DFT results

sphalerite-type Al₀.₆₇Sc₀.₃₃N with Ca and Si occupying 8.33% and 8.33% of the cation sublattice, respectively, fully relaxed, single Al₂₄Sc₁₆Si₄Ca₄N₄₈ SQS / r2SCAN+rVV10 / effective coordination number of Al: 3.9 / average bond distance of Al to its bonded neighbors: 1.914 Å / effective coordination number of Sc: 3.9 / average bond distance of Sc to its bonded neighbors: 2.073 Å / effective coordination number of Ca: 4.0 / average bond distance of Ca to its bonded neighbors: 2.274 Å
α-quartz SiO2 (P3221), P on Si's site next to interstitial H, net spin 1 μB at charge -1 and 0 μB at charge -2, in a metastable form at charge -2 / HISS (remark: one charge is never the lowest (negative U); a lower electronic state was found; the pair isn't bound at some charges; one vibration describes it poorly; such barriers missed their lab check, and real ones can be far lower) / classical activation energy for electron capture at charge -1, from the CC diagram: 0.52 eV / electron capture barrier from Marcus theory (initial charge state -1): 0.38 eV
In-Ga-O in the amorphous phase (In:Ga at. ratio 1:5), O atom (bonded to 1 In and 2 Ga; 3.40 Å from the defect) at an O vacancy (charge 0; the missing O was bonded to 3 Ga; nearest metals Ga at 1.4 Å, Ga at 1.7 Å, Ga at 2.1 Å, Ga at 3.1 Å and Ga at 3.6 Å) / LAK on r2SCAN geometries (remark: such values missed their lab check; a learned potential made the glass) / C_Q(¹⁷O): 4.87 MHz
In-Zn-O in the amorphous phase (In:Zn at. ratio 1:5), Zn atom (bonded to 3 O and 1 H; to 3 O without the defect; 1.66 Å from the defect) at interstitial H (charge -1; as H on metal; nearest metals Zn at 1.6 Å, Zn at 1.7 Å, Zn at 2.4 Å, Zn at 2.5 Å and In at 3.1 Å) / r²SCAN (remark: not checked against measurements; a learned potential made the glass; usually not the lowest form at this charge; without the cell's charged background, about 0.2 eV higher per unit of positive charge; with the core hole its sign may differ) / Zn 1s binding energy shift without final-state effects, relative to the Zn average in the defect-free film: 0.57 eV / defect-induced initial-state shift in the Zn 1s binding energy of the same atom: -0.50 eV
single Ga adatom on one-layer WS₂ / transition-state theory on PBEsol with r2SCAN+rVV10's prefactor (remark: the same calculation in r2SCAN+rVV10 missed its lab check on barriers) / per-path rate constant for hopping in the lowest-barrier direction at 25 °C: 5.8e+09 s⁻¹ / per-path rate constant for hopping in the lowest-barrier direction at 100 °C: 1.8e+10 s⁻¹ / per-path rate constant for hopping in the lowest-barrier direction at 250 °C: 6.6e+10 s⁻¹
hafnon (HfSiO₄), substitutional vanadium impurity at the Hf site, charge -1, spin 1, about Cs symmetry, nucleus: Hf with 8 O at 2.10 to 2.29 Å, 3.52 Å from the atom with the most spin / r2SCAN on HSE06 geometries (remark: hardly checked against measurements for such a metal; the isotropic part lacks core polarization) / isotropic hyperfine coupling constant of ¹⁷⁷Hf: 3.10 MHz / ¹⁷⁷Hf anisotropic hyperfine parameter b (A∥ = a + 2b): 0.20 MHz
aluminum nitride (AlN), complex formed by a substitutional Li impurity at the Al site and a substitutional Li impurity at the Al site (Li(Al)–Li(Al)), charge -1, spin 1/2, about C1 symmetry, nucleus: Al with 4 N at 1.86 to 1.95 Å, 1.95 Å from the atom with the most spin / DD-PBE0 on HSE06 geometries (remark: the ground state is unsure; the isotropic part lacks core polarization) / ²⁷Al isotropic hyperfine coupling constant: -8.41 MHz / axial part b of the aluminum-27 hyperfine interaction (A∥ = A_iso + 2b): 1.73 MHz
InAs (F-43m) with Cl on 3.12% of the As sites (5.6×10²⁰ cm⁻³), periodic array of neutral dopants, at the undoped r2SCAN+rVV10 lattice, site symmetry mm2 / r²SCAN (remark: not checked against measurements; the host is distorted throughout the cell) / avg. NN bond length at the Cl atom: 2.894 Å / smallest interatomic separation between Cl and its nearest neighbors (NN): 2.606 Å / maximum nearest-neighbour distance of Cl: 3.183 Å / displacement of the Cl atom from its ideal lattice site: 1.14 Å / average nearest-neighbor distance of the replaced atom in the undoped crystal: 2.634 Å / mean lattice strain Δa/a on cell relaxation: -0.022 %
normal Si–O bond near the SiO₂/GaN interface on the (11̄00) face, 1.3 Å into the amorphous SiO2 from interface 1, total charge 0, reaction: Si-O + HF → Si-F + H-O / RPBE (remark: one path at one site in one model; not checked against measurements) / activation energy of the forward reaction: 1.64 eV / energy of the transition state relative to the final state: 0.64 eV / reaction energy: 0.99 eV
Si₂N₂O, silicon recoil atom, sinoite, lattice a > b > c, PKA coordinated by 3 N + 1 O, 200 atoms, T = 0 K, launched ≈3° off [010], 31° off the direction to a bonded neighbour, its line missing the N atom 1.5 Å ahead by 0.9 Å, E_PKA = 51.4 eV, one trajectory / r2SCAN molecular dynamics / potential energy relative to the perfect crystal at 3.6 fs: 10.11 eV / potential energy relative to the perfect crystal at 4.84 fs: 14.16 eV / potential energy relative to the perfect crystal at 7.62 fs: 13.50 eV / potential energy relative to the perfect crystal at 10.89 fs: 18.31 eV / potential energy relative to the perfect crystal at 16.4 fs: 23.45 eV / potential energy relative to the perfect crystal at 24.82 fs: 26.67 eV
gas-phase silylation Pt(MeCp)(CH3)3 + SiHCl3 → Pt(SiCl3)(MeCp)(CH3)2 + CH4 / PW6B95-D3(BJ)//ωB97X-D3(BJ) (remark: not checked against measurements; part of the path wasn't followed, so the barrier may be higher) / ΔH‡ (298 K, singlet path, vs. separated reactants): 122.0 kJ mol⁻¹
single F-for-O substitution in amorphous-phase Ga₂O₃, at an O site with original Ga–O bond lengths of 1.82, 1.84 and 1.89 Å / HSE06 (remark: a learned potential made the glass; not checked against measurements; one site in one model) / Fermi level, counted upwards from the conduction band minimum, at which the ion takes two electrons and parts into a neutral O vacancy and a distant ion (charge +1): -0.16 eV
reaction Co(iPr-amd)2(g) + 2 SiH3CH3(g) → CoSi2(s) + 2 CH3CH(CH3)NCCH2(g) + 2 CH3CN(g) + 2 C2H4(g) + 7 H2(g), iPr-amd: N,N'-diisopropylacetamidinate / optB88-vdW//rev-vdW-DF2 (remark: this method missed its lab check, putting depositions too far uphill) / ΔEel for the reaction: 6.55 eV / reaction Gibbs energy at 200 °C with all gaseous species at partial pressures of 1 bar: -1.59 eV / reaction Gibbs energy at 300 °C with all gaseous species at partial pressures of 1 bar: -3.01 eV / reaction Gibbs energy at 400 °C with all gaseous species at partial pressures of 1 bar: -4.43 eV
short-circuited Pt(001)/BaTiO₃(001)/Pt(001) capacitor with a tetragonal P4mm film, 17 cation planes thick, ending in BaO, fcc Pt strained to fit the film, abrupt single-domain model, with La in place of all the outermost cations at its top interface, polarized away from the top interface, reached by spontaneous reversal from the opposite polarity, planes counted from the interface that the polarization points away from / r2SCAN+rVV10 (remark: not checked against measurements) / polar cation–anion off-centring along the film normal in cation layer 1: 0.04 Å / polar cation–anion off-centring along the film normal in cation layer 2: 0.14 Å / polar cation–anion off-centring along the film normal in cation layer 3: 0.17 Å / polar cation–anion off-centring along the film normal in cation layer 4: 0.14 Å / polar cation–anion off-centring along the film normal in cation layer 5: 0.14 Å / polar cation–anion off-centring along the film normal in cation layer 6: 0.15 Å
the gas-phase protolysis MoO2Br2 + CH3CH2OH → MoO2(CH3CH2O)Br + HBr / ωB97X-D3(BJ) / bond length r(Mo–Br) (reactant 1, reacting bond): 2.38 Å / Mayer bond order (MBO) of the reactive Mo–Br bond in the first reactant: 1.03 / Hirshfeld atomic charge on molybdenum in reactant 1: 0.83 e / separation between the H and O atoms of the second reactant's reacting bond: 0.96 Å / second-reactant Mayer bond order for the H–O bond that undergoes reaction: 0.98
SiH₄* + Cl* → SiH₃* + HCl* on Si-terminated tetragonal MoSi₂(112) at a precoverage of 8.1 Cl/nm², surface cell area 1.24 nm² / optB88-vdW//rev-vdW-DF2 (remark: the same calculation in rev-vdW-DF2 missed its lab check on clean surfaces' barriers; the layer has a lower arrangement that the search missed; the barrier may be too high, as the path starts above the reactants' lowest state; the surface itself rearranges; the layer rearranges into a higher form than its reference, and a lower one may exist; may include a further rebuilding of the surface) / change in apparent activation energy relative to the clean surface, both measured from the gas phase: 1.82 eV